1. amorphous InGaZnO4 (cooled at 3 K/ps), Zn atom (bonded to 4 O; 2.37 Å from the defect) at interstitial H (charge +1; as a hydroxyl; nearest metals Zn at 2.4 Å, Zn at 2.4 Å, In at 2.6 Å, Zn at 2.7 Å and In at 2.9 Å): LAK on r²SCAN geometries (remark: such values missed their lab check; a learned potential made the glass) ⁶⁷Zn quadrupolar coupling constant C_Q -12.8 MHz
2. H-covered Ge(001)-2×1, reaction H* + H* → H2(g) (recombinative desorption; both atoms leave one Ge atom) with both atoms from the first of two neighbouring top atoms that aren't dimerised (GeH-H and GeH-H), 2.56 nm² cell: transition-state theory on ωB97M-V//r²SCAN+rVV10 (remark: r2SCAN+rVV10 missed its lab check on barriers) base-10 logarithm of the barrier-crossing rate constant in s⁻¹ at 300 °C -1.8, base-10 logarithm of the barrier-crossing rate constant in s⁻¹ at 400 °C 0.5, base-10 logarithm of the barrier-crossing rate constant in s⁻¹ at 500 °C 2.2
3. In-doped rutile TiO₂ with 1 In replacing Ti and 1 interstitial Li per 8 formula units, lowest arrangement found, stress-free, space group P1, the ideal rutile cell's axes a ≤ b: PBEsol (remark: the same calculation in PBEsol on the r2SCAN+rVV10 structure missed its lab check) high-frequency dielectric constant along a 6.00, electronic dielectric constant ε_∞ along b 6.23, clamped-ion dielectric constant in the c direction 7.31
4. gas-phase oxidative addition Rh(MeCp) + H2O → RhH(MeCp)(OH): ωB97M-V//ωB97X-D3(BJ) (remark: this method missed its lab check on activation energies) transition-state enthalpy relative to the separated reactants at 298 K for the triplet pathway 53.1 kJ/mol
5. polar orthorhombic (Pca21) Hf0.5Zr0.5O2 with Sc on 6.25% of the cation sites and compensating vacancies on 1.56% of the O sites, (111) film at -3% biaxial strain, one quasi-random Hf15Zr15Sc2O63 cell, single domain, axis 1 the long one and 3 along the polarization as counted from fluorite: PBEsol (remark: not checked against measurements) C44 81 GPa, C55 88 GPa, C66 123 GPa
6. bare NiAl(110), C atom (bonded to H, O and 2 C) of intact adsorbed AlMe2(OiPr), coverage 1.08 per nm²: r²SCAN+rVV10 d_C-H 1.10 Å, d_C-O 1.46 Å, r(C-C) 1.51 Å, height z (z = 0 at the top heavy atom of the adsorbate-free surface) 3.0 Å
7. polar o-Hf₀.₅Zr₀.₅O₂ with 6.25% of the cations replaced by Ce, (001) film at -3% biaxial strain, one quasi-random Hf15Zr15Ce2O64 cell, single domain, axis 1 the long one and 3 along the polarization as counted from fluorite: PBEsol (remark: not checked against measurements; functionals disagree widely) effective thin-film piezoelectric coefficient d33,f (substrate-clamped, along the surface normal) -1.41 pm/V
8. I⁻ + B channel in DEA to gaseous BI: ωB97M-V//ωB97X-D3(BJ) (remark: not checked against measurements) 0 K thermochemical limit for the reaction 0.43 eV